amorphous InGaZnO4, O atom (bonded to 1 In and 2 Ga; 3.61 Å from the defect) at an O vacancy (charge +2; the missing O was bonded to 1 In and 2 Zn; nearest metals Zn at 2.0 Å, In at 2.2 Å, Zn at 2.4 Å, Ga at 2.7 Å and Ga at 2.7 Å) / r²SCAN (remark: not checked against measurements; a learned potential made the glass; without the cell's charged background, about 0.2 eV higher per unit of positive charge; with the core hole its sign may differ) / initial-state O 1s binding-energy shift (relative to its element's mean in the defect-free film): 0.13 eV / initial-state O 1s binding-energy shift (relative to the same atom without the defect): -0.04 eV
amorphous oxide with a metal composition of In:Ga:Zn = 2:3:1, O atom (bonded to 4 In; 2.95 Å from the defect) at interstitial H (charge -1; as H on metal; nearest metals In at 1.9 Å, In at 1.9 Å, In at 2.8 Å, Ga at 3.0 Å and Ga at 3.1 Å) / r²SCAN (remark: not checked against measurements; a learned potential made the glass; usually not the lowest form at this charge; includes a lasting rearrangement of the glass; without the cell's charged background, about 0.2 eV higher per unit of positive charge; with the core hole its sign may differ) / initial-state O 1s binding-energy shift (relative to its element's mean in the defect-free film): -0.17 eV / initial-state O 1s binding-energy shift (relative to the same atom without the defect): 0.28 eV
amorphous In-Ga-O with In:Ga = 2:1, O atom (bonded to 3 In; 3.65 Å from the defect) at an O vacancy (charge +2; the missing O was bonded to 2 In and 1 Ga; nearest metals Ga at 2.0 Å, In at 2.0 Å, In at 2.5 Å, In at 3.4 Å and In at 3.4 Å) / r²SCAN (remark: not checked against measurements; a learned potential made the glass; without the cell's charged background, about 0.2 eV higher per unit of positive charge; with the core hole its sign may differ) / initial-state O 1s binding-energy shift (relative to its element's mean in the defect-free film): -0.41 eV / initial-state O 1s binding-energy shift (relative to the same atom without the defect): -0.04 eV
am-In2O3, O atom (bonded to 4 In; 3.55 Å from the defect) at interstitial H (charge -1; as a hydroxyl; nearest metals In at 2.3 Å, In at 2.7 Å, In at 2.7 Å, In at 2.8 Å and In at 3.1 Å) / r²SCAN (remark: not checked against measurements; a learned potential made the glass; it may ionize in a larger cell; metals trap two of the electrons, and in HSE06 such forms are almost never as stable as charge +1; includes a lasting rearrangement of the glass; without the cell's charged background, about 0.2 eV higher per unit of positive charge; with the core hole its sign may differ) / initial-state O 1s binding-energy shift (relative to its element's mean in the defect-free film): 0.11 eV / initial-state O 1s binding-energy shift (relative to the same atom without the defect): 0.12 eV
amorphous Ga-Zn-O with Ga:Zn = 1:1, O atom (bonded to 2 Ga and 1 Zn; 3.84 Å from the defect) at an O vacancy holding one H (charge +1; as H on metal; the missing O was bonded to 1 Ga and 3 Zn; nearest metals Zn at 2.0 Å, Zn at 2.0 Å, Ga at 2.1 Å, Zn at 2.1 Å and Ga at 3.2 Å) / r²SCAN (remark: not checked against measurements; a learned potential made the glass; without the cell's charged background, about 0.2 eV higher per unit of positive charge; with the core hole its sign may differ) / initial-state O 1s binding-energy shift (relative to its element's mean in the defect-free film): 0.20 eV / initial-state O 1s binding-energy shift (relative to the same atom without the defect): 0.50 eV
amorphous In-Ga-O with In:Ga = 1:5, O atom (bonded to 3 Ga; 2.47 Å from the defect) at interstitial H (charge -1; as H on metal; nearest metals Ga at 1.5 Å, Ga at 2.3 Å, Ga at 2.9 Å, Ga at 3.3 Å and In at 3.4 Å) / r²SCAN (remark: not checked against measurements; a learned potential made the glass; usually not the lowest form at this charge; without the cell's charged background, about 0.2 eV higher per unit of positive charge; with the core hole its sign may differ) / initial-state O 1s binding-energy shift (relative to its element's mean in the defect-free film): -0.33 eV / initial-state O 1s binding-energy shift (relative to the same atom without the defect): 0.01 eV
amorphous oxide with a metal composition of In:Ga:Zn = 1:1:4, O atom (bonded to 1 In, 1 Ga and 2 Zn; 2.89 Å from the defect) at an O vacancy (charge 0; the missing O was bonded to 1 In, 1 Ga and 2 Zn; nearest metals Ga at 1.6 Å, Zn at 1.7 Å, In at 2.1 Å, Zn at 2.6 Å and Ga at 3.3 Å) / r²SCAN (remark: not checked against measurements; a learned potential made the glass; with the core hole its sign may differ) / initial-state O 1s binding-energy shift (relative to its element's mean in the defect-free film): 0.23 eV / initial-state O 1s binding-energy shift (relative to the same atom without the defect): -0.07 eV
amorphous Ga-Zn oxide (Ga:Zn = 5:1), O atom (bonded to 3 Ga; 2.73 Å from the defect) at an O vacancy (charge +2; the missing O was bonded to 3 Ga; nearest metals Ga at 1.8 Å, Ga at 1.9 Å, Ga at 2.6 Å, Ga at 3.2 Å and Ga at 3.3 Å) / r²SCAN (remark: not checked against measurements; a learned potential made the glass; includes a lasting rearrangement of the glass; without the cell's charged background, about 0.2 eV higher per unit of positive charge; with the core hole its sign may differ) / initial-state O 1s binding-energy shift (relative to its element's mean in the defect-free film): 0.83 eV / initial-state O 1s binding-energy shift (relative to the same atom without the defect): 0.43 eV
amorphous In-Zn-O with In:Zn = 1:2, O atom (bonded to 4 Zn; 3.61 Å from the defect) at interstitial H (charge -1; as H on metal; nearest metals Zn at 1.7 Å, Zn at 2.0 Å, In at 2.0 Å, In at 2.8 Å and Zn at 3.3 Å) / r²SCAN (remark: not checked against measurements; a learned potential made the glass; it may ionize in a larger cell; usually not the lowest form at this charge; without the cell's charged background, about 0.2 eV higher per unit of positive charge; with the core hole its sign may differ) / initial-state O 1s binding-energy shift (relative to its element's mean in the defect-free film): 0.26 eV / initial-state O 1s binding-energy shift (relative to the same atom without the defect): -0.14 eV
amorphous oxide with a metal composition of In:Ga:Zn = 10:1:1, O atom (bonded to 2 In and 2 Zn; 3.84 Å from the defect) at interstitial H (charge -1; as a hydroxyl; nearest metals In at 2.7 Å, In at 2.8 Å, Zn at 2.9 Å, In at 3.2 Å and In at 3.3 Å) / r²SCAN (remark: not checked against measurements; a learned potential made the glass; it may ionize in a larger cell; metals trap two of the electrons, and in HSE06 such forms are almost never as stable as charge +1; without the cell's charged background, about 0.2 eV higher per unit of positive charge; with the core hole its sign may differ) / initial-state O 1s binding-energy shift (relative to its element's mean in the defect-free film): -0.36 eV / initial-state O 1s binding-energy shift (relative to the same atom without the defect): -0.10 eV
amorphous In-Zn-O with In:Zn = 1:3, O atom (bonded to 1 In and 2 Zn; 2.72 Å from the defect) at interstitial H (charge +1; as a hydroxyl; nearest metals Zn at 2.2 Å, Zn at 2.5 Å, In at 2.7 Å, In at 2.8 Å and Zn at 2.8 Å) / r²SCAN (remark: not checked against measurements; a learned potential made the glass; without the cell's charged background, about 0.2 eV higher per unit of positive charge; with the core hole its sign may differ) / initial-state O 1s binding-energy shift (relative to its element's mean in the defect-free film): -0.16 eV / initial-state O 1s binding-energy shift (relative to the same atom without the defect): 0.08 eV
amorphous In-Zn-O with In:Zn = 1:5, O atom (neighbours Zn at 1.94 Å (which has 4 O), Zn at 1.94 Å (4 O), In at 2.06 Å (5 O)), defect-free, quenched sample 6 / r²SCAN (remark: not checked against measurements; a learned potential made the glass) / initial-state O 1s binding-energy shift (relative to its element's mean in the defect-free film): -0.25 eV
amorphous Ga-Zn-O with Ga:Zn = 2:1, O atom (bonded to 2 Ga and 2 Zn; 3.46 Å from the defect) at an O vacancy (charge +2; the missing O was bonded to 2 Ga and 1 Zn; nearest metals Zn at 1.7 Å, Ga at 2.2 Å, Ga at 2.6 Å, Ga at 3.1 Å and Zn at 3.1 Å) / r²SCAN (remark: not checked against measurements; a learned potential made the glass; includes a lasting rearrangement of the glass; without the cell's charged background, about 0.2 eV higher per unit of positive charge; with the core hole its sign may differ) / initial-state O 1s binding-energy shift (relative to its element's mean in the defect-free film): -0.43 eV / initial-state O 1s binding-energy shift (relative to the same atom without the defect): -0.55 eV
amorphous oxide with a metal composition of In:Ga:Zn = 2:1:1, O atom (bonded to 2 In and 2 Ga; 2.91 Å from the defect) at an O vacancy (charge +2; the missing O was bonded to 2 In and 1 Ga; nearest metals In at 2.0 Å, In at 2.3 Å, Ga at 2.5 Å, In at 3.1 Å and In at 3.4 Å) / r²SCAN (remark: not checked against measurements; a learned potential made the glass; includes a lasting rearrangement of the glass; without the cell's charged background, about 0.2 eV higher per unit of positive charge; with the core hole its sign may differ) / initial-state O 1s binding-energy shift (relative to its element's mean in the defect-free film): 0.42 eV / initial-state O 1s binding-energy shift (relative to the same atom without the defect): 0.00 eV
amorphous Ga-Zn oxide (Ga:Zn = 1:5), O atom (neighbours Zn at 1.92 Å (which has 4 O), Ga at 1.96 Å (5 O), Zn at 2.05 Å (4 O), Zn at 2.11 Å (4 O)), defect-free, quenched sample 6 / r²SCAN (remark: not checked against measurements; a learned potential made the glass) / initial-state O 1s binding-energy shift (relative to its element's mean in the defect-free film): 0.04 eV
am-Ga2O3, O atom (bonded to 3 Ga; 3.05 Å from the defect) at interstitial H (charge -1; as H on metal; nearest metals Ga at 1.6 Å, Ga at 1.8 Å, Ga at 2.8 Å, Ga at 2.9 Å and Ga at 3.0 Å) / r²SCAN (remark: not checked against measurements; a learned potential made the glass; usually not the lowest form at this charge; without the cell's charged background, about 0.2 eV higher per unit of positive charge; with the core hole its sign may differ) / initial-state O 1s binding-energy shift (relative to its element's mean in the defect-free film): -0.03 eV / initial-state O 1s binding-energy shift (relative to the same atom without the defect): -0.07 eV